Relaxed structures from a DFT study of these cases, among others:
- the reaction OH(surface) + HF(g) → F(surface) + H2O(g) on hydroxylated MgO(111), with 13.1 bridging OH per nm², after replacing 1.1 OH per nm² by F
- the reaction OH(surface) + 1/2 F2(g) → F(surface) + 1/2 O2(g) + 1/2 H2(g) on hydroxylated MgO(111), with 13.1 bridging OH per nm², after replacing 1.1 OH per nm² by F
- the reaction OH(surface) + HF(g) → F(surface) + H2O(g) on hydroxylated MgO(111), with 13.1 bridging OH per nm², after replacing 3.3 OH per nm² by F
- the reaction OH(surface) + 1/2 F2(g) → F(surface) + 1/2 O2(g) + 1/2 H2(g) on hydroxylated MgO(111), with 13.1 bridging OH per nm², after replacing 3.3 OH per nm² by F
- the removal of one surface atom as MgF2(g) on hydroxylated MgO(111), with 13.1 bridging OH per nm², after replacing 3.3 OH per nm² by F
- the reaction OH(surface) + HF(g) → F(surface) + H2O(g) on hydroxylated MgO(111), with 13.1 bridging OH per nm², after replacing 6.6 OH per nm² by F
- the reaction OH(surface) + 1/2 F2(g) → F(surface) + 1/2 O2(g) + 1/2 H2(g) on hydroxylated MgO(111), with 13.1 bridging OH per nm², after replacing 6.6 OH per nm² by F
- the removal of one surface atom as MgF2(g) on hydroxylated MgO(111), with 13.1 bridging OH per nm², after replacing 6.6 OH per nm² by F

They can include metastable forms and reference structures, such as a clean host or a free molecule. Learned potentials proposed many of the starting structures, and made any amorphous part.

The surface at one coverage (FH23Mg36O47), relaxed in r2SCAN+rVV10 with the first 36 atoms held:
107
Lattice="10.2758 0 0 -5.1379 8.8991 0 0 0 28" pbc="T T F"
H 0.854 1.482 2
H 5.992 1.482 2
H 3.423 2.966 2
H 8.561 2.966 2
H 0.854 4.449 2
H 5.992 4.449 2
H -1.714 5.932 2
H 3.423 5.932 2
H 0.854 7.415 2
H 5.992 7.415 2
H -1.715 8.898 2
H 3.424 8.898 2
O 0.855 1.48 2.954
O 5.993 1.48 2.954
O 3.424 2.963 2.954
O 8.562 2.963 2.954
O 0.855 4.446 2.954
O 5.993 4.446 2.954
O -1.714 5.929 2.954
O 3.424 5.929 2.954
O 0.855 7.412 2.954
O 5.993 7.412 2.954
O -1.714 8.896 2.954
O 3.424 8.896 2.954
Mg 2.567 1.48 4.016
Mg 7.705 1.48 4.016
Mg -0.002 2.963 4.016
Mg 5.136 2.963 4.016
Mg 2.567 4.446 4.016
Mg 7.705 4.446 4.016
Mg -0.002 5.93 4.016
Mg 5.136 5.93 4.016
Mg -2.57 7.413 4.016
Mg 2.567 7.413 4.016
Mg -0.002 8.896 4.016
Mg 5.136 8.896 4.016
O 4.28 1.481 5.236
O 9.419 1.48 5.236
O 1.711 2.963 5.236
O 6.849 2.964 5.236
O -0.858 4.446 5.236
O 4.281 4.446 5.236
O 1.711 5.929 5.233
O 6.849 5.929 5.236
O -0.858 7.413 5.233
O 4.281 7.413 5.236
O -3.427 8.896 5.236
O 1.712 8.897 5.233
Mg 5.993 1.483 6.446
Mg 0.855 4.444 6.447
Mg -1.716 5.928 6.447
Mg 3.427 5.928 6.447
Mg 0.855 7.413 6.438
Mg -1.716 8.897 6.447
Mg 3.427 8.897 6.446
Mg 0.855 1.48 6.454
Mg 3.424 2.964 6.452
Mg 8.562 2.963 6.452
Mg 5.993 4.446 6.454
Mg 5.994 7.413 6.452
O 2.568 1.479 7.665
O 7.705 1.479 7.659
O -0.001 2.964 7.665
O 5.137 2.963 7.665
O 2.567 4.447 7.659
O 7.706 4.447 7.665
O 0 5.932 7.654
O 5.136 5.93 7.665
O -2.569 7.413 7.659
O 2.566 7.413 7.653
O 0 8.894 7.654
O 5.136 8.896 7.665
Mg 4.279 1.482 8.881
Mg 9.415 1.474 8.889
Mg 1.709 2.969 8.89
Mg 6.846 2.958 8.89
Mg -0.858 4.444 8.881
Mg 4.277 4.452 8.89
Mg -3.42 5.93 8.89
Mg 1.709 5.935 8.858
Mg -0.851 7.413 8.859
Mg 4.283 7.413 8.881
Mg -3.42 8.896 8.891
Mg 1.709 8.891 8.857
O 0.855 1.48 9.946
O 5.994 1.454 9.937
O 3.424 2.965 9.944
O 8.562 2.962 9.944
O 5.994 4.447 9.946
O 0.856 4.473 9.937
O -1.691 5.942 9.937
O 3.402 5.943 9.937
O -4.281 7.413 9.944
F 0.856 7.413 9.89
O -1.691 8.884 9.937
O 3.402 8.883 9.937
H 5.991 1.392 10.889
H 0.848 1.481 10.899
H 3.421 2.956 10.898
H 8.562 2.963 10.898
H 5.993 4.443 10.9
H 0.854 4.533 10.889
H -1.648 5.972 10.889
H 3.347 5.964 10.889
H 5.981 7.411 10.898
H -1.649 8.848 10.889
H 3.344 8.854 10.888

The surface at one coverage (F3H21Mg36O45), relaxed in r2SCAN+rVV10 with the first 36 atoms held:
105
Lattice="10.2758 0 0 -5.1379 8.8991 0 0 0 28" pbc="T T F"
H 0.854 1.482 2
H 5.992 1.482 2
H 3.423 2.966 2
H 8.561 2.966 2
H 0.854 4.449 2
H 5.992 4.449 2
H -1.714 5.932 2
H 3.423 5.932 2
H 0.854 7.415 2
H 5.992 7.415 2
H -1.715 8.898 2
H 3.424 8.898 2
O 0.855 1.48 2.954
O 5.993 1.48 2.954
O 3.424 2.963 2.954
O 8.562 2.963 2.954
O 0.855 4.446 2.954
O 5.993 4.446 2.954
O -1.714 5.929 2.954
O 3.424 5.929 2.954
O 0.855 7.412 2.954
O 5.993 7.412 2.954
O -1.714 8.896 2.954
O 3.424 8.896 2.954
Mg 2.567 1.48 4.016
Mg 7.705 1.48 4.016
Mg -0.002 2.963 4.016
Mg 5.136 2.963 4.016
Mg 2.567 4.446 4.016
Mg 7.705 4.446 4.016
Mg -0.002 5.93 4.016
Mg 5.136 5.93 4.016
Mg -2.57 7.413 4.016
Mg 2.567 7.413 4.016
Mg -0.002 8.896 4.016
Mg 5.136 8.896 4.016
O 4.28 1.48 5.234
O 9.418 1.481 5.235
O 1.711 2.964 5.237
O 6.849 2.964 5.234
O -0.858 4.447 5.237
O 4.279 4.447 5.235
O 1.711 5.93 5.237
O 6.849 5.93 5.234
O -0.857 7.412 5.235
O 4.28 7.413 5.234
O -3.427 8.897 5.234
O 1.711 8.896 5.234
Mg 0.855 1.482 6.45
Mg 5.993 1.48 6.443
Mg -1.712 2.965 6.45
Mg 3.422 2.964 6.45
Mg 5.992 4.446 6.446
Mg -1.712 5.928 6.45
Mg 3.422 5.928 6.45
Mg 0.855 7.41 6.45
Mg 5.993 7.413 6.443
Mg -1.713 8.895 6.446
Mg 3.424 8.897 6.445
Mg 0.855 4.446 6.459
O 2.568 1.478 7.662
O 7.705 1.479 7.656
O -0.002 2.962 7.666
O 5.137 2.963 7.656
O 2.569 4.447 7.667
O 7.704 4.446 7.662
O -0.002 5.931 7.667
O 5.137 5.929 7.656
O -2.57 7.414 7.656
O 2.568 7.415 7.662
O -0.002 8.897 7.656
O 5.136 8.896 7.656
Mg 6.854 0.002 8.87
Mg 4.283 1.473 8.869
Mg 9.419 1.481 8.877
Mg 1.714 2.96 8.9
Mg 6.843 2.965 8.869
Mg -0.861 4.446 8.901
Mg 4.279 4.446 8.879
Mg 1.713 5.933 8.9
Mg 6.843 5.928 8.869
Mg -0.857 7.411 8.877
Mg 4.283 7.419 8.869
Mg -3.421 8.891 8.871
O 0.855 1.455 9.935
O 5.993 1.48 9.926
O 3.446 2.951 9.935
O 8.541 2.95 9.935
O 0.855 4.446 9.948
F 5.992 4.446 9.889
O -1.735 5.942 9.935
O 3.446 5.942 9.935
O 0.855 7.437 9.935
O 5.993 7.412 9.926
F -1.712 8.894 9.889
F 3.426 8.898 9.889
H 0.847 1.405 10.888
H 5.988 1.482 10.88
H 3.485 2.93 10.889
H 8.495 2.918 10.888
H 0.85 4.445 10.903
H -1.779 5.971 10.888
H 3.484 5.966 10.888
H 5.99 7.41 10.88
H 0.845 7.488 10.888

The surface at one coverage (F6H18Mg36O42), relaxed in r2SCAN+rVV10 with the first 36 atoms held:
102
Lattice="10.2758 0 0 -5.1379 8.8991 0 0 0 28" pbc="T T F"
H 0.854 1.482 2
H 5.992 1.482 2
H 3.423 2.966 2
H 8.561 2.966 2
H 0.854 4.449 2
H 5.992 4.449 2
H -1.714 5.932 2
H 3.423 5.932 2
H 0.854 7.415 2
H 5.992 7.415 2
H -1.715 8.898 2
H 3.424 8.898 2
O 0.855 1.48 2.954
O 5.993 1.48 2.954
O 3.424 2.963 2.954
O 8.562 2.963 2.954
O 0.855 4.446 2.954
O 5.993 4.446 2.954
O -1.714 5.929 2.954
O 3.424 5.929 2.954
O 0.855 7.412 2.954
O 5.993 7.412 2.954
O -1.714 8.896 2.954
O 3.424 8.896 2.954
Mg 2.567 1.48 4.016
Mg 7.705 1.48 4.016
Mg -0.002 2.963 4.016
Mg 5.136 2.963 4.016
Mg 2.567 4.446 4.016
Mg 7.705 4.446 4.016
Mg -0.002 5.93 4.016
Mg 5.136 5.93 4.016
Mg -2.57 7.413 4.016
Mg 2.567 7.413 4.016
Mg -0.002 8.896 4.016
Mg 5.136 8.896 4.016
O 4.28 1.48 5.234
O 9.418 1.479 5.237
O 1.711 2.963 5.234
O 6.85 2.962 5.236
O -0.858 4.446 5.234
O 4.28 4.447 5.234
O 1.712 5.931 5.236
O 6.849 5.93 5.234
O -0.858 7.413 5.234
O 4.28 7.414 5.237
O -3.428 8.896 5.236
O 1.712 8.896 5.237
Mg 3.424 2.963 6.443
Mg 0.855 4.448 6.445
Mg 5.993 4.445 6.445
Mg -1.714 5.93 6.443
Mg -1.715 8.896 6.445
Mg 0.852 1.479 6.45
Mg 5.995 1.478 6.45
Mg 8.562 2.96 6.45
Mg 3.424 5.933 6.45
Mg 0.857 7.415 6.45
Mg 5.99 7.414 6.45
Mg 3.424 8.896 6.462
O 2.568 1.481 7.657
O 7.705 1.48 7.671
O -0.001 2.964 7.657
O 5.136 2.964 7.657
O 2.568 4.446 7.657
O 7.705 4.447 7.657
O -0.002 5.929 7.657
O 5.137 5.929 7.657
O -2.57 7.412 7.657
O 2.567 7.412 7.671
O -0.003 8.896 7.657
O 5.137 8.896 7.671
Mg -0.854 1.486 8.902
Mg 4.274 1.478 8.865
Mg 1.712 2.97 8.865
Mg 6.851 2.961 8.882
Mg 4.285 4.442 8.865
Mg -0.852 4.451 8.865
Mg 1.713 5.932 8.882
Mg 6.85 5.923 8.865
Mg -0.864 7.415 8.865
Mg 4.284 7.407 8.902
Mg -3.429 8.896 8.882
Mg 1.705 8.896 8.903
O 0.88 1.496 9.928
O 5.967 1.494 9.928
O -1.713 2.993 9.928
F 3.424 2.963 9.862
F 0.855 4.446 9.868
F 5.993 4.446 9.868
F -1.714 5.93 9.862
O 3.425 5.9 9.928
O -4.258 7.397 9.929
O 0.829 7.399 9.928
F -1.714 8.896 9.868
F 3.424 8.896 9.892
H 0.926 1.523 10.883
H 5.921 1.52 10.883
H -1.712 3.046 10.883
H 3.426 5.848 10.883
H -4.212 7.371 10.883
H 0.783 7.373 10.883

The surface at one coverage (F9H15Mg36O39), relaxed in r2SCAN+rVV10 with the first 36 atoms held:
99
Lattice="10.2758 0 0 -5.1379 8.8991 0 0 0 28" pbc="T T F"
H 0.854 1.482 2
H 5.992 1.482 2
H 3.423 2.966 2
H 8.561 2.966 2
H 0.854 4.449 2
H 5.992 4.449 2
H -1.714 5.932 2
H 3.423 5.932 2
H 0.854 7.415 2
H 5.992 7.415 2
H -1.715 8.898 2
H 3.424 8.898 2
O 0.855 1.48 2.954
O 5.993 1.48 2.954
O 3.424 2.963 2.954
O 8.562 2.963 2.954
O 0.855 4.446 2.954
O 5.993 4.446 2.954
O -1.714 5.929 2.954
O 3.424 5.929 2.954
O 0.855 7.412 2.954
O 5.993 7.412 2.954
O -1.714 8.896 2.954
O 3.424 8.896 2.954
Mg 2.567 1.48 4.016
Mg 7.705 1.48 4.016
Mg -0.002 2.963 4.016
Mg 5.136 2.963 4.016
Mg 2.567 4.446 4.016
Mg 7.705 4.446 4.016
Mg -0.002 5.93 4.016
Mg 5.136 5.93 4.016
Mg -2.57 7.413 4.016
Mg 2.567 7.413 4.016
Mg -0.002 8.896 4.016
Mg 5.136 8.896 4.016
O 4.28 1.48 5.235
O 9.418 1.48 5.236
O 1.711 2.963 5.235
O 6.849 2.963 5.235
O -0.858 4.447 5.235
O 4.28 4.447 5.236
O 1.711 5.93 5.235
O 6.849 5.93 5.235
O -0.858 7.413 5.236
O 4.28 7.413 5.235
O -3.427 8.896 5.235
O 1.711 8.896 5.235
Mg 0.855 1.478 6.448
Mg 3.426 2.963 6.448
Mg 8.561 2.962 6.448
Mg 0.855 4.446 6.445
Mg 5.994 4.447 6.449
Mg -1.715 5.931 6.448
Mg 3.426 5.93 6.448
Mg 0.854 7.415 6.448
Mg -1.714 8.896 6.449
Mg 3.424 8.896 6.449
Mg 5.993 1.48 6.451
Mg 5.993 7.413 6.451
O 2.567 1.481 7.658
O 7.705 1.479 7.661
O -0.001 2.963 7.66
O 5.137 2.964 7.661
O 2.567 4.447 7.66
O 7.706 4.447 7.658
O -0.001 5.929 7.66
O 5.137 5.929 7.661
O -2.57 7.413 7.662
O 2.567 7.412 7.658
O -0.002 8.896 7.662
O 5.136 8.896 7.662
Mg 1.711 -0.001 8.882
Mg 4.278 1.482 8.882
Mg 9.416 1.476 8.88
Mg 1.711 2.964 8.867
Mg 6.852 2.964 8.882
Mg -0.857 4.446 8.867
Mg 4.285 4.446 8.879
Mg -3.424 5.929 8.882
Mg 1.711 5.929 8.867
Mg -0.86 7.417 8.88
Mg 4.278 7.411 8.882
Mg 1.711 8.893 8.881
F 0.855 4.446 9.841
F 0.855 1.497 9.852
F 5.993 1.48 9.86
F -1.699 2.971 9.852
F 3.41 2.972 9.852
O 5.995 4.446 9.922
F -1.699 5.921 9.852
F 3.41 5.921 9.852
F 0.855 7.396 9.852
F 5.993 7.413 9.86
O -1.715 8.898 9.922
O 3.423 8.894 9.922
H 3.424 0 10.88
H 5.997 4.447 10.88
H 3.424 8.894 10.88

The surface at one coverage (F9H15Mg36O39), relaxed in r2SCAN+rVV10 with the first 36 atoms held:
99
Lattice="10.2758 0 0 -5.1379 8.8991 0 0 0 28" pbc="T T F"
H 0.854 1.482 2
H 5.992 1.482 2
H 3.423 2.966 2
H 8.561 2.966 2
H 0.854 4.449 2
H 5.992 4.449 2
H -1.714 5.932 2
H 3.423 5.932 2
H 0.854 7.415 2
H 5.992 7.415 2
H -1.715 8.898 2
H 3.424 8.898 2
O 0.855 1.48 2.954
O 5.993 1.48 2.954
O 3.424 2.963 2.954
O 8.562 2.963 2.954
O 0.855 4.446 2.954
O 5.993 4.446 2.954
O -1.714 5.929 2.954
O 3.424 5.929 2.954
O 0.855 7.412 2.954
O 5.993 7.412 2.954
O -1.714 8.896 2.954
O 3.424 8.896 2.954
Mg 2.567 1.48 4.016
Mg 7.705 1.48 4.016
Mg -0.002 2.963 4.016
Mg 5.136 2.963 4.016
Mg 2.567 4.446 4.016
Mg 7.705 4.446 4.016
Mg -0.002 5.93 4.016
Mg 5.136 5.93 4.016
Mg -2.57 7.413 4.016
Mg 2.567 7.413 4.016
Mg -0.002 8.896 4.016
Mg 5.136 8.896 4.016
O 4.28 1.48 5.236
O 9.418 1.48 5.235
O 1.711 2.963 5.236
O 6.849 2.964 5.236
O -0.858 4.447 5.236
O 4.28 4.447 5.235
O 1.711 5.93 5.236
O 6.849 5.929 5.236
O -0.858 7.413 5.235
O 4.279 7.413 5.236
O -3.427 8.897 5.236
O 1.711 8.896 5.236
Mg 0.855 1.48 6.448
Mg 5.993 1.48 6.447
Mg 3.424 2.963 6.448
Mg 8.561 2.964 6.448
Mg 0.855 4.447 6.447
Mg 5.993 4.447 6.448
Mg -1.715 5.929 6.449
Mg 3.423 5.93 6.449
Mg 0.854 7.413 6.449
Mg 5.993 7.413 6.448
Mg -1.715 8.896 6.449
Mg 3.423 8.896 6.448
O 2.567 1.48 7.667
O 7.705 1.48 7.658
O -0.002 2.963 7.658
O 5.136 2.963 7.659
O 2.568 4.447 7.659
O 7.705 4.447 7.667
O -0.002 5.93 7.659
O 5.136 5.929 7.659
O -2.57 7.413 7.659
O 2.567 7.413 7.667
O -0.002 8.896 7.659
O 5.136 8.896 7.659
Mg 6.847 0 8.879
Mg 4.283 1.48 8.879
Mg 9.418 1.48 8.872
Mg 1.71 2.966 8.878
Mg 6.847 2.96 8.878
Mg -0.855 4.447 8.879
Mg 4.28 4.447 8.873
Mg 1.71 5.926 8.879
Mg 6.847 5.932 8.879
Mg -0.857 7.413 8.873
Mg 4.283 7.413 8.879
Mg -3.428 8.893 8.879
F 8.563 -0.001 9.855
F 0.853 1.48 9.856
O 5.993 1.48 9.92
F 3.425 2.965 9.856
F 8.563 2.961 9.855
O 0.855 4.446 9.92
F 5.991 4.446 9.856
F -1.713 5.932 9.856
F 3.425 5.928 9.856
F 0.853 7.413 9.856
O 5.993 7.413 9.92
F -1.713 8.894 9.856
H 5.994 1.48 10.878
H 0.855 4.446 10.878
H 5.992 7.413 10.878

The surface at one coverage (F12H12Mg36O36), relaxed in r2SCAN+rVV10 with the first 36 atoms held:
96
Lattice="10.2758 0 0 -5.1379 8.8991 0 0 0 28" pbc="T T F"
H 0.854 1.482 2
H 5.992 1.482 2
H 3.423 2.966 2
H 8.561 2.966 2
H 0.854 4.449 2
H 5.992 4.449 2
H -1.714 5.932 2
H 3.423 5.932 2
H 0.854 7.415 2
H 5.992 7.415 2
H -1.715 8.898 2
H 3.424 8.898 2
O 0.855 1.48 2.954
O 5.993 1.48 2.954
O 3.424 2.963 2.954
O 8.562 2.963 2.954
O 0.855 4.446 2.954
O 5.993 4.446 2.954
O -1.714 5.929 2.954
O 3.424 5.929 2.954
O 0.855 7.412 2.954
O 5.993 7.412 2.954
O -1.714 8.896 2.954
O 3.424 8.896 2.954
Mg 2.567 1.48 4.016
Mg 7.705 1.48 4.016
Mg -0.002 2.963 4.016
Mg 5.136 2.963 4.016
Mg 2.567 4.446 4.016
Mg 7.705 4.446 4.016
Mg -0.002 5.93 4.016
Mg 5.136 5.93 4.016
Mg -2.57 7.413 4.016
Mg 2.567 7.413 4.016
Mg -0.002 8.896 4.016
Mg 5.136 8.896 4.016
O 4.28 1.48 5.236
O 9.418 1.48 5.236
O 1.711 2.963 5.236
O 6.849 2.963 5.236
O -0.858 4.447 5.236
O 4.28 4.447 5.236
O 1.711 5.93 5.236
O 6.849 5.93 5.236
O -0.858 7.413 5.236
O 4.28 7.413 5.236
O -3.427 8.896 5.236
O 1.711 8.896 5.236
Mg 0.855 1.48 6.449
Mg 5.993 1.48 6.449
Mg 3.424 2.963 6.449
Mg 8.562 2.963 6.449
Mg 0.855 4.446 6.449
Mg 5.993 4.446 6.449
Mg -1.714 5.929 6.449
Mg 3.424 5.93 6.449
Mg 0.855 7.413 6.449
Mg 5.993 7.413 6.449
Mg -1.714 8.896 6.449
Mg 3.424 8.896 6.449
O 2.568 1.48 7.661
O 7.706 1.48 7.661
O -0.001 2.963 7.661
O 5.137 2.963 7.661
O 2.568 4.446 7.661
O 7.706 4.446 7.661
O -0.001 5.93 7.661
O 5.137 5.93 7.661
O -2.57 7.413 7.661
O 2.568 7.413 7.661
O -0.001 8.896 7.661
O 5.137 8.896 7.661
Mg 4.281 1.48 8.877
Mg 9.419 1.48 8.877
Mg 1.712 2.963 8.877
Mg 6.85 2.963 8.877
Mg -0.857 4.446 8.877
Mg 4.281 4.446 8.877
Mg 1.712 5.929 8.877
Mg 6.85 5.929 8.877
Mg -0.857 7.413 8.877
Mg 4.281 7.412 8.877
Mg -3.426 8.896 8.877
Mg 1.712 8.896 8.877
F 0.856 1.48 9.837
F 5.994 1.48 9.837
F 3.425 2.963 9.837
F 8.563 2.963 9.837
F 0.856 4.446 9.837
F 5.994 4.446 9.837
F -1.713 5.929 9.837
F 3.425 5.929 9.837
F 0.856 7.413 9.837
F 5.994 7.413 9.837
F -1.713 8.896 9.837
F 3.425 8.896 9.837
